Computed values

compound & space group & functional & result \\
\hline
Y2PdAl6Si4 & R-3m & r²SCAN & real dielectric function ε_1(633 nm) 8.3; imaginary part of the dielectric constant at a wavelength of 633 nm 24 \\
ordered AgTe₀.₅SeS₀.₅ & Cmc2₁ & r²SCAN+rVV10 & electron density-of-states effective mass 2.5 mₑ; effective DOS N_c (T = 300 K) 1e+20 per cm³; energy of the next conduction band above the lowest one 0.00 eV; m_h* 1.8 mₑ; m*_DOS,h 3.8 mₑ; effective valence band density of states (300 K) 1.9e+20 per cm³ \\
SnMnLaCaO₆ & P1 & r²SCAN+U & net spin moment 0.40 μ_B/atom \\
Sc₂MgIn intermetallic & Fm3̄m & r²SCAN & cell volume per atom 22.4 A^3/atom \\
Rb2RaU2O7 & I4/mmm & r²SCAN+U & electron band mass 4.00 mₑ \\
MnIn2Ti2S6 & C2/m & HSE06 & electron band mass 0.86 mₑ \\
ordered Ta₂Sn₀.₅Ge₀.₅C & P6̄m2 & r²SCAN & R at λ = 450 nm 47 %; R at λ = 550 nm 49 %; R at λ = 633 nm 53 %; R at λ = 650 nm 55 % \\
Ba2Au3ZnIn4 & P-4m2 & r²SCAN & average Bader charge of Ba 1.31 e; average Bader charge of Au -1.11 e; average Bader charge of Zn -0.19 e; average Bader charge of In 0.23 e \\
barium hafnium tin oxide (Ba₃HfSn₂O₉) & P3̄m1 & r²SCAN + SOC & r2SCAN band gap with spin-orbit coupling 3.37 eV \\
Na2Cu2TiSe4 & C2/m & r²SCAN & unscreened plasma frequency 1.11 eV; rms electron group velocity at E_F 3.04 ×10⁵ m/s; figure of merit ρ_0λ 125 ×10⁻¹⁶ Ω m²; smallest intraband plasma frequency 0.41 eV; plasma frequency along the direction where it is highest 1.67 eV; ρ_0λ along the best axis 59.8 ×10⁻¹⁶ Ω m² \\
chromium hafnium fluoride (CrHfF₆) & I4/mmm & HSE06 & largest unsigned sphere-projected magnetic moment among chromium sites 3.18 μ_B \\
Ni₃Ir intermetallic & R3̄m & r²SCAN & Fermi-level density of states g(E_F) in the presence of SOC 1.23 per eV per atom; atomization energy per atom with SOC 4.97 eV/atom \\
SrAg₂Al₅ intermetallic & Immm & r²SCAN & cell volume per atom 19.8 A^3/atom \\
cesium sodium telluride (CsNa₂Te₂) & P2₁/m & r²SCAN+rVV10 & abs. cross section per particle volume (small sphere in water, 400–700 nm) 2.6 μm²/μm³; abs. cross section per particle volume (small sphere in water, 700–1350 nm) 8.5 μm²/μm³ \\
ruthenium aluminum phosphide (Ru₂AlP) & Cmcm & r²SCAN & calculated density 8.03 g cm⁻³ \\
radium cerium europium oxide (RaCe₂EuO₆) & Pmc2₁ & r²SCAN & μ_Ce 0.18 μ_B; μ_Eu 6.49 μ_B \\
AgAl(SeO4)2 & P-3 & r²SCAN & dE_g/dP -12.8 meV/GPa; computed volumetric deformation potential of the energy gap 0.46 eV; computed direct-gap volume deformation potential a_V -0.14 eV; incompressibility K 36.1 GPa \\
MoRhPt₄ intermetallic & C2/m & r²SCAN & Fermi-level density of states g(E_F) in the presence of SOC 1.12 per eV per atom \\
strontium manganese nitride (Sr₅Mn₂N₆) & C2/c & r²SCAN & cell volume per atom 17.0 A^3/atom \\
Mn₂Co intermetallic & Cmcm & r²SCAN & net spin moment 0.00 μ_B/atom \\
NaBaP3O9·3H2O & P-1 & r²SCAN & O 2p orbital occupancy per atom 5.0; occupied O 2p band center relative to the valence band maximum -2.52 eV \\
Y₂RhPd intermetallic & P4/mmm & r²SCAN & bulk modulus 106 GPa \\
Hf₃Ni₂RhAl₃ intermetallic & P6̄2m & r²SCAN & EFG tensor eigenvalue V_zz for Hf 7.84 ×10²¹ V/m²; η_Q(Hf) 0.84; size of the Hf NMR quadrupolar coupling C_Q 639 MHz; highest nuclear quadrupole resonance frequency of hafnium 127 MHz; EFG tensor eigenvalue V_zz for Ni 4.98 ×10²¹ V/m²; η_Q(Ni) 0.00 \\
platinum zinc germanide (PtZnGe) & P4/nmm & r²SCAN & average volume of platinum atoms by Bader partitioning 20.2 Å³; average volume of zinc atoms by Bader partitioning 12.2 Å³; average volume of germanium atoms by Bader partitioning 14.5 Å³ \\